Computed values

At the ωB97X-D3(BJ) level, the gas-phase oxidative addition RhCl(CO)2 + Cl2 → RhCl3(CO)2 shows a reaction entropy at 298 K and 1 bar of -151.6 J/(mol K) and a zero-point contribution to the reaction enthalpy of 4.5 kJ/mol. According to ωB97X-D3(BJ), WO2Cl2 + PH3 → WO2(PH2)Cl + HCl (gas-phase protonolysis) has a reaction entropy at 298 K and 1 bar of 2.5 J/(mol K) and a zero-point contribution to the reaction enthalpy of -3.8 kJ/mol. According to ωB97X-D3(BJ), the gas-phase ligand-exchange reaction Co(CH2CHCH2)(CO)3 + SiH(CH3)3 → CoH(CO)3 + Si(CH2CHCH2)(CH3)3 has a reaction entropy at 298 K and 1 bar of 37.5 J/(mol K) and a zero-point contribution to the reaction enthalpy of -7.5 kJ/mol. At the ωB97X-D3(BJ) level, the gas-phase ligand exchange Pt(MeCp)(CH3)3 + AlH3 → PtH(CH3)3 + AlH2(MeCp) (remark: a species has a lower, rearranged form) shows a reaction entropy at 298 K and 1 bar of 53.9 J/(mol K). At the ωB97X-D3(BJ) level, the gas-phase protolysis Al(CH3)2Cl + (CH3)3CNH2 → Al((CH3)3CNH)(CH3)Cl + CH4 shows a reaction entropy at 298 K and 1 bar of -44.9 J/(mol K) and a zero-point contribution to the reaction enthalpy of -0.2 kJ/mol. According to ωB97X-D3(BJ), the gas-phase ligand-exchange reaction RuOF4 + BCl3 → RuOClF3 + BCl2F has a reaction entropy at 298 K and 1 bar of 19.8 J/(mol K) and a zero-point contribution to the reaction enthalpy of 1.2 kJ/mol. According to ωB97X-D3(BJ), the gas-phase ligand exchange Ir(hfac)(CO)2 + Zn(C2H5)2 → Ir(C2H5)(CO)2 + Zn(C2H5)(hfac) (hfac: hexafluoroacetylacetonate) has a reaction entropy at 298 K and 1 bar of 5.1 J/(mol K) and a zero-point contribution to the reaction enthalpy of -3.5 kJ/mol. According to ωB97X-D3(BJ), the vapor-phase conversion of YCl3 to Y(CH3CH(CH3)O)Cl2 by protonolysis with CH3CH(CH3)OH (byproduct HCl) has a reaction entropy at 298 K and 1 bar of -10.5 J/(mol K) and a zero-point contribution to the reaction enthalpy of -11.8 kJ/mol. At the ωB97X-D3(BJ) level, the vapor-phase conversion of PtF6 to Pt(N(CH3)2)F5 by protonolysis with HN(CH3)2 (byproduct HF) (remark: spin-contaminated; a species has a lower, rearranged form) shows a reaction entropy at 298 K and 1 bar of -23.3 J/(mol K) and a zero-point contribution to the reaction enthalpy of -12.9 kJ/mol. At the ωB97X-D3(BJ) level, the gas-phase ligand-exchange reaction InHCl2 + AlH3 → InH2Cl + AlH2Cl shows a reaction entropy at 298 K and 1 bar of 9.8 J/(mol K) and a zero-point contribution to the reaction enthalpy of 2.0 kJ/mol. According to PBE0-D3(BJ), the gas-phase reaction Zn(Me-amd)2 + H2O → Zn(OH)(Me-amd) + HMe-amd (Me-amd: N,N'-dimethylacetamidinato) (remark: not checked against measurements) has a reaction entropy at 298 K and 1 bar of 45 J/(mol K). At the ωB97X-D3(BJ) level, SiH2Cl2 + CH3C(O)OH → SiHCl2OC(CH3)(O) + H2 (gas-phase protonolysis) shows a reaction entropy at 298 K and 1 bar of -44.0 J/(mol K) and a zero-point contribution to the reaction enthalpy of -19.9 kJ/mol. At the ωB97X-D3(BJ) level, IrCl3 + HI → IrHCl3I (gas phase, oxidative addition) shows a reaction entropy at 298 K and 1 bar of -140.9 J/(mol K) and a zero-point contribution to the reaction enthalpy of 9.5 kJ/mol. At the ωB97X-D3(BJ) level, the gas-phase abstraction W(CH3)6 + NH2 → W(CH2)(CH3)5 + NH3 (remark: a species has a lower, rearranged form) shows a reaction entropy at 298 K and 1 bar of 22.5 J/(mol K) and a zero-point contribution to the reaction enthalpy of 2.2 kJ/mol. At the ωB97X-D3(BJ) level, the gas-phase ligand-exchange reaction WH2(O)Cl2 + BH3 → WH3(O)Cl + BH2Cl shows a reaction entropy at 298 K and 1 bar of 16.1 J/(mol K) and a zero-point contribution to the reaction enthalpy of 2.2 kJ/mol. According to ωB97X-D3(BJ), SiHCl2N(CH3)2 + HCl → SiCl3N(CH3)2 + H2 (gas-phase protonolysis) has a reaction entropy at 298 K and 1 bar of -31.5 J/(mol K) and a zero-point contribution to the reaction enthalpy of -9.4 kJ/mol. According to ωB97X-D3(BJ), the gas-phase abstraction Mo(PhMe)2 + CH3 → Mo(cyclo[C(CH2)CHCHCHCHCH])(PhMe) + CH4 has a reaction entropy at 298 K and 1 bar of 9.7 J/(mol K) and a zero-point contribution to the reaction enthalpy of 6.8 kJ/mol. According to ωB97X-D3(BJ), the vapor-phase protolysis AlH(CH3)2 + HN(CH3)2 -> AlH(N(CH3)2)(CH3) + CH4 has a reaction entropy at 298 K and 1 bar of -39.3 J/(mol K) and a zero-point contribution to the reaction enthalpy of 0.0 kJ/mol. According to ωB97X-D3(BJ), the gas-phase oxidative addition Rh(MeCp) + CH3CH2I → Rh(C2H5)(MeCp)I has a reaction entropy at 298 K and 1 bar of -201.8 J/(mol K) and a zero-point contribution to the reaction enthalpy of 5.5 kJ/mol. According to ωB97X-D3(BJ), the gas-phase protolysis Ni(tmeda)Cl2 + CH3CH(CH3)OH → Ni(CH3CH(CH3)O)(tmeda)Cl + HCl (tmeda: tetramethylethylenediamine) has a reaction entropy at 298 K and 1 bar of -38.6 J/(mol K) and a zero-point contribution to the reaction enthalpy of -13.3 kJ/mol. According to ωB97X-D3(BJ), the gas-phase reaction Hf(MeCp)2(CH3)2 + cyclo[OSiH2OSiH2OSiH2] → Hf(OSiH2OSiH2OSiH2(cyclo[C(CH3)CHCHCHCH]))(MeCp)(CH3)2 (second reactant: a molecular model of a siloxane ring of three Si; surface modeled: silica) has a reaction entropy at 298 K and 1 bar of -142.6 J/(mol K) and a zero-point contribution to the reaction enthalpy of -5.4 kJ/mol. According to ωB97X-D3(BJ), the gas-phase abstraction channel Cu(dmap)2 + OH → Cu(CH3N(CH3)CH2C(CH3)O)(dmap) + H2O (dmap: 1-dimethylamino-2-propoxide) has a reaction entropy at 298 K and 1 bar of 22.5 J/(mol K) and a zero-point contribution to the reaction enthalpy of -2.8 kJ/mol. According to ωB97X-D3(BJ), the gas-phase ligand-exchange reaction MoHCl4 + BH3 → MoH2Cl3 + BH2Cl has a reaction entropy at 298 K and 1 bar of 28.0 J/(mol K) and a zero-point contribution to the reaction enthalpy of -2.3 kJ/mol. At the ωB97X-D3(BJ) level, the oxidative addition of Si2H6 to Rh(hfac)(CO) in the gas phase, giving Rh(SiH3)2(hfac)(CO) (hfac: hexafluoroacetylacetonate) (remark: the bond is only partly broken in the product) shows a reaction entropy at 298 K and 1 bar of -172.0 J/(mol K) and a zero-point contribution to the reaction enthalpy of 8.5 kJ/mol. According to ωB97X-D3(BJ), Ti(CH3O)Cl3 + CH3OH → Ti(CH3O)2Cl2 + HCl (gas-phase protonolysis) has a reaction entropy at 298 K and 1 bar of -9.4 J/(mol K) and a zero-point contribution to the reaction enthalpy of -10.6 kJ/mol. According to ωB97X-D3(BJ), the gas-phase ligand exchange WBr5 + SiCl4 → WBr4Cl + SiBrCl3 has a reaction entropy at 298 K and 1 bar of 13.7 J/(mol K) and a zero-point contribution to the reaction enthalpy of -0.1 kJ/mol. According to ωB97X-D3(BJ), the gas-phase oxidative addition of CH3CH2I to the rhodium complex Rh(hfac)(CO)2, yielding Rh(C2H5)(hfac)I(CO)2 (hfac: hexafluoroacetylacetonate) has a reaction entropy at 298 K and 1 bar of -182.2 J/(mol K) and a zero-point contribution to the reaction enthalpy of 3.7 kJ/mol. According to ωB97X-D3(BJ), the gas-phase protolysis ScCp2Cl + HI → ScCp2I + HCl has a reaction entropy at 298 K and 1 bar of -7.5 J/(mol K) and a zero-point contribution to the reaction enthalpy of 2.8 kJ/mol. According to ωB97X-D3(BJ), the gas-phase ligand-exchange reaction NbI5 + Al(CH3)2Cl → NbClI4 + Al(CH3)2I has a reaction entropy at 298 K and 1 bar of 8.0 J/(mol K) and a zero-point contribution to the reaction enthalpy of 0.4 kJ/mol. At the ωB97X-D3(BJ) level, the gas-phase abstraction Ir(Me-amd)(CO)2 + CH3 → Ir(CH3NC(CH2)NCH3)(CO)2 + CH4 (Me-amd: N,N'-dimethylacetamidinate) shows a reaction entropy at 298 K and 1 bar of -11.4 J/(mol K) and a zero-point contribution to the reaction enthalpy of 4.3 kJ/mol. According to ωB97X-D3(BJ), the gas-phase ligand-exchange reaction TiBr4 + In(CH3)3 → Ti(CH3)Br3 + In(CH3)2Br has a reaction entropy at 298 K and 1 bar of 8.5 J/(mol K) and a zero-point contribution to the reaction enthalpy of 0.7 kJ/mol. At the ωB97X-D3(BJ) level, the vapor-phase conversion of MoF5 to Mo((CH3)3CNH)F4 by protonolysis with (CH3)3CNH2 (byproduct HF) shows a reaction entropy at 298 K and 1 bar of -43.6 J/(mol K) and a zero-point contribution to the reaction enthalpy of -5.6 kJ/mol.